Simulation summary

When a positive charge carrier (hole) in MgO subjected to +1% and +1% strains is calculated with PBEsol+U, the self-trapping energy is 0.343 eV, the hopping barrier is 0.402 eV and the optical depth is 1.96 eV. When a hole in rutile SnO2 at strains of +3% and −2% is calculated with PBEsol+U, the self-trapping energy is 1.10 eV, the hopping barrier is 0.506 eV and the optical depth is 2.59 eV. We ran HSE with exact exchange tuned to Koopmans' condition for each design on a single hole in the corundum polymorph of Ga2O3 subjected to +3% and −1.8% strains and found that its self-trapping energy is 0.672 eV, its hopping barrier is 0.0995 eV, its optical depth is 2.28 eV and its energy left once the hole has gone is 0.000 eV. We ran PBEsol+U on a hole in CaO at strains of −2% and 0% and found that its self-trapping energy is 0.623 eV, its hopping barrier is 0.315 eV and its optical depth is 1.92 eV.